First-principles data

formula & space group & system & theory & remark & net magnetic moment μ [Bohr magnetons per atom] & measured \\
\hline
hexagonal LaCuSi & No. 187 & lattice fixed to that of LaZnSi & DFT-LDA & - & 0.00 & - \\
cubic Pt7Ni & No. 225 & - & DFT (PBEsol) & doubtful & 0.23 & - \\
cubic FeCo2Ga & No. 225 & +2.4% biaxial strain parallel to (001), zero out-of-plane strain & optB86b-vdW & - & 1.25 & unstrained FeCo2Ga (Fm-3m): saturation moment per atom = 1.29 μB (at 4.2 or 5 K) \\
trigonal ordered ScZr0.5Ti0.5In & No. 164 & - & HSE06 hybrid DFT & - & 0.60 & - \\
inverse Heusler Mn2RuSn & - & - & BEEF-vdW & - & 1.83 & - \\
AgErS2 & R-3m & on the lattice of KErS2 & optB86b-vdW+U & - & 0.75 & - \\
cubic Ti3Cu & No. 225 & - & r2SCAN meta-GGA & doubtful: the cells may be in different spin or electronic states, so their differences needn't come from the stated change & 1.17 & - \\
tetragonal EuAgSeF & No. 129 & - & LDA (VWN) & - & 1.74 & - \\
CoPt7Ge2 & Cm & - & r2SCAN+rVV10 & - & 0.24 & - \\
trigonal V3ZrS5Te3 & No. 156 & lattice fixed to that of Hf3ZrS5Te3 & rVV10 & - & 0.29 & - \\
orthorhombic potassium chromite & No. 63 & - & HSE06 hybrid DFT & - & 0.00 & - \\
Pt3Ni2Ag & P4/mmm & - & vdW-DF-C09 & - & 0.30 & - \\
rhombohedral Y2RuCo3 & No. 166 & lattice fixed to that of Sc2RuCo3 & r2SCAN meta-GGA & - & 0.65 & - \\
tetragonal CaFe2Al3 & No. 123 & under +3.38% shear between [110] and [001] & r2SCAN meta-GGA & - & 0.77 & - \\
tetragonal TaNi2Cu & No. 139 & lattice fixed to that of HfNi2Cu & DFT-LDA & - & 0.00 & - \\
D03 triiron aluminide & - & - & DFT-LDA & - & 1.50 & saturation moment per atom = 1.3 μB \\